Computed values

Al$_{4}$PdF$_{15}$ [C2/c], (11-1) face by DFT (r2SCAN) -> CO bond length after adsorption 1.123 Å